Compound  Case  Method  Remark  Ionization potential (IP) at the face with the higher vacuum level [eV]  Ionisation potential referenced to the lower of the two faces' vacuum levels [eV]  EA (higher-vacuum-level surface) [eV]  EA (lower-vacuum-level face) [eV]  Theoretical energy band gap (counting any surface states) [eV]
isolated slab with 5 metal-atom layers built from bulk P21/c Hf0.5Zr0.5O2 in the (111) orientation  alternating planes of hafnium and zirconium, uptake of 1 H2O per 49 Å² cell on each face  one-shot HSE06 on r2SCAN+rVV10 orbitals and geometries  not checked against measurements; sensitive to the arrangement of H; the k-mesh can miss a band edge  7.78  7.75  2.22  2.19  5.56